DFT results

| Compound | Space group | System | Method | Remark | Substitution energy [eV] |
|---|---|---|---|---|---|
| BiGa3Pt4Sr2 | C222 | lithium-for-gallium substitution (4-fold site), 1 out of 9 | DFT (r2SCAN) | - | -0.55 |
| CdCN2 | R-3m | Pb substituting for Cd, 1 in 13 | GAM | doubtful: it includes the strain energy of another functional's geometry | 0.17 |
| beta-strontium disilicide | - | barium-for-strontium substitution, 1 out of 10 | SOGGA | doubtful: it includes the strain energy of another functional's geometry | 0.12 |
| GaHg2CuTe4 | I-42m | lead-for-copper substitution, 1 out of 4 | DFT (PBEsol) | doubtful | 0.96 |
| NiMgP | P6_3/mmc | boron-for-phosphorus substitution, 1 out of 8 | mBEEF | doubtful | 1.93 |
| FeRuMgP2 | I-4m2 | cobalt-for-ruthenium substitution, 1 out of 5 | hybrid DFT (HSE06) | doubtful: it includes the strain energy of another functional's geometry | 0.54 |
| Mo2YSi2C | P4/mmm | gallium-for-silicon substitution, 1 out of 16 | MACE-MPA-0 (machine-learned potential) | - | 0.18 |
| HgIn2PbCl4 | C2/m | Sn substituting for In, 1 in 6 | AM05 | - | 0.85 |
| AlCr3Hf2 | R-3m | germanium-for-aluminum substitution, 1 out of 4 | DFT (r2SCAN) | - | -0.61 |
| Nb4Sn3 | I4/mmm | Ga substituting for Sn (14-fold site), 1 in 15 | r2SCAN+rVV10 | doubtful | -0.13 |
| NbHf2C3 | P-3m1 | titanium-for-niobium substitution, 1 out of 4 | MACE-MPA-0 (machine-learned potential) | - | -0.44 |
| La6RhSb2 | P31m | Sn substituting for Sb, 1 in 6 | DFT (PBEsol) | - | 0.87 |
| hafnium(III) nitride | P6_3/mmc | selenium-for-nitrogen substitution, 1 out of 24 | AM05 | doubtful: it includes the strain energy of another functional's geometry | 5.35 |
| BiY2Te | R-3m | iodine-for-tellurium substitution, 1 out of 7 | hybrid DFT (HSE06) | - | 1.59 |
| AgCa2 | I4/mmm | gold-for-silver substitution, 1 out of 9 | DFT (r2SCAN) | - | -1.19 |
| ordered SnS1.5Te0.5 | Pm | germanium-for-tin substitution (site 2 of 4), 1 out of 8 | r2SCAN+D3(BJ) | - | 1.11 |
| Ga4Au3Ba2Ge | C222 | cadmium-for-gallium substitution (site 2 of 3), 1 out of 12 | r2SCAN+SOC | doubtful: it includes the strain energy of another functional's geometry | 0.27 |
| Ag4In5 | C2/m | Ga substituting for In (10-fold site), 1 in 15 | hybrid DFT (HSE06) | doubtful: it includes the strain energy of another functional's geometry | 0.02 |
| AuKS3 | C2/c | cesium-for-potassium substitution, 1 out of 6 | DFT (PBEsol) | - | -0.20 |
| WSi | P4/nmm | germanium-for-silicon substitution, 1 out of 16 | PET-OMAD-S (machine-learned potential) | - | 0.76 |
| MoNb2Hf | P4/mmm | lead-for-niobium substitution, 1 out of 16 | r2SCAN+rVV10 | - | 0.48 |
| ZnIr2Y3Mg3 | P31m | tantalum-for-yttrium substitution, 1 out of 9 | vdW-DF-cx | doubtful: it includes the strain energy of another functional's geometry | 1.71 |
| Al3Cu2RhHf3 | P31m | gallium-for-aluminum substitution, 1 out of 9 | DFT (PBEsol) | - | 0.02 |
| ferroelectric lithium metaniobate | R3c | hydrogen-for-lithium substitution, 1 out of 14 | r2SCAN+rVV10 | - | 2.51 |
| Zn2Ni7Ca3 | C2/m | copper-for-zinc substitution, 1 out of 6 | hybrid DFT (HSE06) | - | 0.52 |
| Ti4Co7Ge6 | Im-3m | Zr substituting for Ti, 1 in 8 | PET-MAD-S 1.6 (machine-learned potential) | - | -0.37 |
| BiSb2Te3 | P-3m1 | iodine-for-tellurium substitution (next to 3 Sb), 1 out of 18 | r2SCAN+D3(BJ) | doubtful | 0.27 |
| CrMnPd6 | P4/mmm | Sb substituting for Cr, 1 in 4 | DFT (PBEsol) | - | -1.56 |
| In3Sc4YN8 | C2/m | oxygen-for-nitrogen substitution (next to 2 In, 2 Sc and 2 Y), 1 out of 16 | r2SCAN+D3(BJ) | - | -2.44 |
| Ni4La2GeSb3 | P-4m2 | bismuth-for-antimony substitution (4-fold site), 1 out of 12 | MS0 | doubtful: it includes the strain energy of another functional's geometry | 0.94 |
| CuAuCa2 | P4/mmm | silver-for-copper substitution, 1 out of 8 | SevenNet-l3i5 (machine-learned potential) | - | -0.48 |
| A15 PtTi3 | - | aluminum-for-titanium substitution, 1 out of 24 | DFT (r2SCAN) | - | -0.23 |